{"compound": "cobalt", "space_group": "P63/mmc, hexagonal", "system": "suspended (11-20)-oriented film, 0.74 nm in thickness,, number of atomic layers: 6, T: 300 K, transport axis: [0001]", "method": "r2SCAN on rescaled PBEsol geometries", "remark": "not checked against measurements", "width-normalised Sharvin conductance G_Sh/W [G₀/nm]": 10.4, "ballistic conductance per unit cross-sectional area [×10¹⁵ S/m²]": 1.08, "ballistic conductance per unit area normalised by its bulk value": 0.792, "fraction of bulk conductivity at the same constant scattering time": 0.909, "ratio of majority-spin to total ballistic conductance [%]": 50}
{"compound": "bare Ru(0001) surface", "system": "H2O adsorbed on a full inhibitor layer of hexamethyldisilazane (bound by SiMe3(NHSiMe3) → Si2C6H18N* + ½ H2; 1.9 per nm²), 1.57 nm² slab cell, gas phase at 10 Pa", "method": "transition-state theory on rev-vdW-DF2//r2SCAN+rVV10", "remark": "r2SCAN+rVV10 missed its lab check on layers' densities and losses", "log10(equilibrium coverage) of the molecularly adsorbed species at 250 °C, as a fraction of sites and with reactions neglected": -8.5}
{"compound": "PbCdNa2", "space_group": "F-43m, cubic", "system": "r2SCAN-relaxed structure", "method": "PBEsol + Boltzmann transport with a constant mean free path", "remark": "the same calculation in r2SCAN missed its lab check", "apparent carrier conc. n_Hall at 295 K (from magnitude of avg. R_H) [×10²² cm⁻³]": 0.483, "carrier Hall mobility normalised to a mean free path of 1 nm at 295 K [cm²/Vs]": 3.30}
{"compound": "a single Cu adatom on W(110) with Bi in a quarter of its top layer", "method": "RPBE", "remark": "not checked against measurements; the adatom is metastable, as it's lower once it enters or rearranges the surface; the added element's arrangement is assumed", "activation energy for adatom hopping along the easiest direction [eV]": 0.698}
{"compound": "B2 CuPd", "method": "r2SCAN + Boltzmann transport", "remark": "this method missed its lab check", "intrinsic (phonon-limited) resistivity ρ at 295 K [μΩ cm]": 3.76, "intrinsic (phonon-limited) resistivity ρ at 373 K [μΩ cm]": 4.57, "intrinsic (phonon-limited) resistivity ρ at 673 K [μΩ cm]": 7.23}
{"compound": "amorphous Al2O3 with 7.2 OH per nm²", "system": "full inhibitor layer of 1-hexyne (bound by BuCCH + H* → C6H11*), 1.11 nm² cell, 3.6 molecules per nm²", "method": "r2SCAN+rVV10", "remark": "this method missed its lab check on layers' densities and losses; one patch of a glass that a learned potential made; sensitive to the site; the slab has a lower form; this layer may not form", "mean ΔE_rxn per molecule [eV]": -1.94, "re-adsorption reaction energy of the least strongly bound molecule [eV]": -1.77}
{"compound": "LaGa2", "space_group": "P6/mmm", "system": "r2SCAN structure", "method": "LAK", "remark": "the lattice has imaginary phonons at 295 K in one or more functionals", "resistivity–mean free path product for transport along a, constant-λ approximation [×10⁻¹⁶ Ω m²]": 16.5, "ρλ along the c axis at constant λ [×10⁻¹⁶ Ω m²]": 22.9, "ρλ (constant λ, from direction-averaged σ) [×10⁻¹⁶ Ω m²]": 18.2}
{"compound": "silica", "system": "silicon recoil atom, low-quartz structure, struck atom bound to 4 O, 0 K box of 180 atoms, launched with 29.7 eV of kinetic energy at one neighbour ca. 3° off their bond line, 3° off a direct hit on a bonded atom and 109° off the c axis, O lying 1.6 Å ahead at a lateral offset of 0.1 Å, one simulation", "method": "r2SCAN molecular dynamics", "PKA displacement at t = 36.74 fs [angstrom]": 0.66, "PKA displacement at t = 56.72 fs [angstrom]": 0.60, "PKA displacement at t = 81.52 fs [angstrom]": 0.30, "PKA displacement at t = 122.46 fs [angstrom]": 0.93, "PKA displacement at t = 185.75 fs [angstrom]": 1.19, "PKA displacement at t = 276.43 fs [angstrom]": 0.89}
{"compound": "few-layer MoS2 (N = 4, stacking order AbA BcB CbC BcB)", "system": "stacking listed bottom to top, anions in uppercase", "method": "LDA", "remark": "not checked against measurements", "difference in mean electrostatic potential at the atomic sites (layer 2 minus layer 1, counted from the bottom) [mV]": -68.8, "difference in mean electrostatic potential at the atomic sites (layer 3 minus layer 2, counted from the bottom) [mV]": -2.6, "difference in mean electrostatic potential at the atomic sites (layer 4 minus layer 3, counted from the bottom) [mV]": -12.9}
{"compound": "reaction 13/6 NbSi2(s) + Nb(CH3O)5(g) → 5/2 SiO2(s) + 19/6 NbC(s) + 11/6 SiC(s) + 15/2 H2(g)", "method": "r2SCAN+rVV10//rev-vdW-DF2", "remark": "this method missed its lab check, putting depositions too far uphill", "reaction energy (electronic) [eV]": -9.37, "ΔG at 200 °C with each gas at 1 bar [eV]": -13.68, "ΔG at 300 °C with each gas at 1 bar [eV]": -14.24, "ΔG at 400 °C with each gas at 1 bar [eV]": -14.82}
{"compound": "As-site-doped GaAs (F-43m) with 8.1×10²⁰ Te atoms per cm³ (3.7% of that sublattice)", "system": "periodic neutral impurities, r2SCAN lattice of the undoped host", "method": "r2SCAN", "remark": "not checked against measurements", "spin-orbit-induced change in the band-filling energy E_F − E_c of the undoped host at equivalent rigid-band electron doping [eV]": -0.001}
{"compound": "interstitial O in non-crystalline InGaZnO4", "system": "site forming a peroxide in charge state 0, one O bonded to Ga (1.88 Å) and Zn (2.07 Å), the other to two Zn (2.00 and 2.22 Å), Fermi level at the CBM, relative to ½O2", "method": "r2SCAN", "remark": "a learned potential made the glass; not checked against measurements, and a related check on crystals missed; one site in one model", "formation energy in charge state 0 [eV]": 0.93}
{"compound": "nitrided SiO2/4H-SiC (polar faces)", "system": "C atom (bonded to 1 O at 1.43 Å and 3 Si at 1.88 to 1.95 Å; bonded to the added O; 0.7 Å into the 4H-SiC from the interface at the C face (000-1) of 4H-SiC) at interstitial O (charge -2; 0.6 Å into the amorphous SiO2 from the interface at the C face (000-1) of 4H-SiC) in a stack", "method": "PBEsol ΔSCF on HSE06 geometries", "remark": "atoms' shifts narrowly missed their lab check; one small model of the interface; a lower structure may be missing", "C 1s CLS vs. the mean BE inside defect-free 4H-SiC [eV]": 0.59, "carbon 1s chemical shift excluding final-state screening, referred to the average photoemission line inside the defect-free SiC (4H polytype) [eV]": 0.35, "final-state term of ΔBE(C 1s) vs. avg. BE inside defect-free 4H-SiC [eV]": 0.24}
{"compound": "the gas-phase reaction SeMe(OtBu) → SeMe + OtBu", "method": "a collision-limit estimate on ωB97M-V//PBE0-D3(BJ)", "remark": "not checked against measurements", "log10 k_∞ (s⁻¹), upper bound, 200 °C": -5.7, "log10 k_∞ (s⁻¹), upper bound, 300 °C": -1.5, "log10 k_∞ (s⁻¹), upper bound, 400 °C": 1.5}
{"compound": "monolayer Ga2S3 in the α-In2Se3 structure", "system": "at -1% biaxial strain, in a form with sixfold metals and the middle anion moved along a lattice vector, on the polar form's lattice", "method": "r2SCAN+rVV10", "remark": "not checked against measurements", "total energy referenced to the polar state [meV per 5-atom cell]": 109.86}
{"compound": "fluorinated wurtzite ZnO(10-10), with 11.9 F per nm²", "system": "ligand transfer F* + TiCl4 → Cl* + TiFCl3, which hands Cl to a top Zn atom (originally bonded to 4 F and 1 O), 1.34 nm² cell", "method": "rev-vdW-DF2//r2SCAN+rVV10", "remark": "r2SCAN+rVV10 missed its lab check on barriers; a higher saddle may lie on the way; a lower path may exist; the barrier may be largely the molecule's release from another site; the saddle covers only part of the step; the surface is metastable, as it has a lower form", "ΔE_TS (relative to the separated reactants) [eV]": -0.33, "reverse barrier from an intermediate [eV]": 0.85}